At the DFT-r2SCAN level, Sn at the In position (next to 4 Ga and 8 In) in In₆GaBi [P4/mmm] (1 out of 24) shows a density of electronic states g(E) within roughly 0.4 eV on either side of the Fermi level of 0.448 states/eV per atom.
According to DFT-HSE06, PtAg₂(100) surface [P2/m] (slab thickness = 20.8 Å) has a calculated bandgap of 0.00 eV.
According to DFT-r2SCAN, O at the N position (4-fold site) in Li₃H₃N₂ [Pm] (1 out of 8) has a calculated largest eigenvalue gap in the neighborhood of the Fermi level of 1.422 eV and a calculated highest occupied to lowest unoccupied eigenvalue gap of 0.000 eV.
At the DFT-r2SCAN level, TiW7 [P4/mmm] shows a lattice parameter a of 4.475 Å and a lattice parameter c of 6.320 Å.
According to DFT-r2SCAN, Lu substituting for Sc in Sc2MnPd9 [P4/mmm] (1 in 4) has a lattice parameter a of 3.969 Å, a lattice parameter c of 11.87 Å, an average nearest-neighbor distance at the 12-coordinate dopant site of 2.836 Å and a relative change in volume per atom of 1.020 %.
According to DFT-r2SCAN, neutral interstitial H in CrIr₂Zn [P4/mmm] (32 atoms per supercell) has a largest host-atom relaxation distance of 0.089 Å.
According to TASK, BaFeO₆I(11-20) surface [P312] (slab thickness = 7.9 Å) (remark: not the ground state) has a highest spin moment of any atom of 3.303 Bohr magnetons.
According to r²SCAN+D3(BJ), Al substituting for Sn in Cd3ZnSn2O8 [Imm2] (1 in 4) (remark: doubtful) has a cell spin magnetic moment of 1 Bohr magnetons.
At the HSE12s level, Ag₂GeS₂Se(100) surface [Cmc2₁] (slab thickness = 17.7 Å) shows a calculated bandgap of 1.93 eV.
At the DFT-PBEsol level, Co substituting for Pt (4-fold site) in Sr2MnPt3Si4 [C222] (1 in 9) (remark: doubtful) shows a substitutional energy of 1.38 eV.
At the r²SCAN+rVV10 level, Sb at the Ni position in rutile NiF₂ [P4₂/mnm] (1 out of 8) shows a substitutional energy of 3.03 eV.
According to DFT-HSE06, PdHg(001) surface [P2₁3] (slab thickness = 5.2 Å) (remark: doubtful: it includes the strain energy of another functional's geometry) has a specific surface energy of 0.69 J m⁻².
At the PET-OMat-S+D3(BJ) (machine-learned potential) level, Se at the Sb position (site 1 of 2) in In₄P₃Sb [P1] (1 out of 4) shows a substitutional energy of -1.01 eV.
According to r²SCAN+rVV10, Co at the Se position (site 2 of 3) in ZrSe₃ [P2₁/m] (1 out of 24) has a lattice parameter a of 5.319 Å, a b of 3.761 Å, a lattice parameter c of 9.518 Å, an average distance from the impurity site to its closest neighbour of 2.345 Å and a relative change in volume per atom of -1.893 %.
According to DFT (LDA), Pb5SnSe6 [P2/m] (remark: doubtful: the gap is so narrow that the bands may be crossed or inverted) has a calculated bandgap of 0.03 eV.
According to r²SCAN+SOC, a neutral vacancy on the Cu sublattice (site 3 of 3) in AgCu₇ [Cmmm] (32 atoms per supercell) has a density of electronic states g(E) within roughly 0.4 eV on either side of the Fermi level of 0.288 states/eV per atom.